Simulation summary

Within r²SCAN, the (010) surface of Sc3Ni2 (P-1) (no spin) is found to have a surface energy σ of 1.29 J/m².
A neutral Ge vacancy in SnGeSe2 (Pmc21) (Ge-rich) was studied in r²SCAN+rVV10, where its formation energy E_f equals 1.35 eV.
Within PBEsol, the (110) surface of LaRhGe3 (I4mm) is found to have a surface energy σ of 1.25 J/m².
Within r²SCAN, the (11-3) surface of Y2CoMnO6 (P21/c) is found to have a r2SCAN-calculated adsorption energy E_ads for CH3 of -0.29 eV.
Within r²SCAN+rVV10, the (20-3) surface of RuGa15Bi8P8 (C2) is found to have a surface energy σ of 0.74 J/m².
Within HSE06, ordered BeTe0.6Se0.4 (No. 119) is found to have a calculated VBM–CBM gap of 2.66 eV.
Within a search for surface states (r²SCAN), CuCd2GaTe4 (I-4) is found to have a calculated portion of the bandgap spanned by surface states of 0.00 eV, a calculated in-gap extent of occupied surface states above the bulk VBM of 0.00 eV and a calculated energy depth to which empty surface states extend into the bandgap of 0.00 eV.
Within r²SCAN+rVV10, the (102) surface of Er2CuAl (P4/mmm) is found to have a surface energy σ of 1.36 J/m².